Computed values

Fe₂HfCeH₆ (R-3m, rhombohedral) by r2SCAN meta-GGA => mean Bader atomic volume of cerium 18.7 Å³, mean Bader atomic volume of hafnium 12.5 Å³, mean Bader atomic volume of iron 14.3 Å³, mean Bader atomic volume of hydrogen 5.7 Å³
In4Br7 (R-3m) by r²SCAN+rVV10 => mean Bader atomic volume of indium 27.5 Å³, mean Bader atomic volume of bromine 38.0 Å³
Mg2Ag3Zn (Cmmm) by r2SCAN meta-GGA => mean Bader atomic volume of magnesium 6.2 Å³, mean Bader atomic volume of silver 25.2 Å³, mean Bader atomic volume of zinc 14.6 Å³
FeMn₅Ta₆ (Immm, orthorhombic) by r2SCAN meta-GGA => mean Bader atomic volume of tantalum 14.5 Å³, mean Bader atomic volume of manganese 13.7 Å³, mean Bader atomic volume of iron 13.9 Å³
La2PdAgSb4 (P-4m2) by r²SCAN+rVV10 => mean Bader atomic volume of lanthanum 22.6 Å³, mean Bader atomic volume of palladium 20.4 Å³, mean Bader atomic volume of silver 19.0 Å³, mean Bader atomic volume of antimony 30.4 Å³
Ni5Pd (Cmmm) by r2SCAN meta-GGA => mean Bader atomic volume of nickel 10.7 Å³, mean Bader atomic volume of palladium 14.6 Å³
Y2Pd2Pt4P (I4/mmm) by r2SCAN meta-GGA => mean Bader atomic volume of yttrium 13.9 Å³, mean Bader atomic volume of palladium 17.9 Å³, mean Bader atomic volume of platinum 21.1 Å³, mean Bader atomic volume of phosphorus 10.9 Å³
Be₂AgNaF₆ (C2/c, monoclinic) by r2SCAN meta-GGA => mean Bader atomic volume of sodium 7.6 Å³, mean Bader atomic volume of silver 19.1 Å³, mean Bader atomic volume of beryllium 1.3 Å³, mean Bader atomic volume of fluorine 14.5 Å³
RhNiYGe₂ (P4/nmm, tetragonal) by r2SCAN meta-GGA => mean Bader atomic volume of yttrium 15.0 Å³, mean Bader atomic volume of rhodium 18.7 Å³, mean Bader atomic volume of nickel 14.9 Å³, mean Bader atomic volume of germanium 16.8 Å³
Ca2MgNpO6 (P21/c) by r²SCAN+U => mean Bader atomic volume of calcium 11.8 Å³, mean Bader atomic volume of magnesium 4.7 Å³, mean Bader atomic volume of neptunium 13.6 Å³, mean Bader atomic volume of oxygen 14.1 Å³
GaIn₂Y (P4/mmm, tetragonal) by r2SCAN meta-GGA => mean Bader atomic volume of yttrium 16.6 Å³, mean Bader atomic volume of indium 25.5 Å³, mean Bader atomic volume of gallium 23.7 Å³
PtNiFe (Amm2, orthorhombic) by r2SCAN meta-GGA => mean Bader atomic volume of iron 10.0 Å³, mean Bader atomic volume of nickel 10.9 Å³, mean Bader atomic volume of platinum 17.5 Å³
Al₂Zn₂Ba₃ (Pbcm, orthorhombic) by r2SCAN meta-GGA => mean Bader atomic volume of barium 31.7 Å³, mean Bader atomic volume of zinc 28.0 Å³, mean Bader atomic volume of aluminum 33.7 Å³
C7H14ClN10NdO6 (P-1) by r²SCAN+rVV10 => mean Bader atomic volume of neodymium 16.4 Å³, mean Bader atomic volume of carbon 6.3 Å³, mean Bader atomic volume of oxygen 15.2 Å³, mean Bader atomic volume of nitrogen 13.1 Å³, mean Bader atomic volume of hydrogen 4.1 Å³, mean Bader atomic volume of chlorine 31.3 Å³
Cu₃Te₂S (Cmcm, orthorhombic) by r2SCAN meta-GGA => mean Bader atomic volume of copper 14.6 Å³, mean Bader atomic volume of tellurium 31.5 Å³, mean Bader atomic volume of sulfur 22.0 Å³
Ba2Rh3Sn5 (Ibam) by r2SCAN meta-GGA => mean Bader atomic volume of barium 25.5 Å³, mean Bader atomic volume of rhodium 23.6 Å³, mean Bader atomic volume of tin 24.5 Å³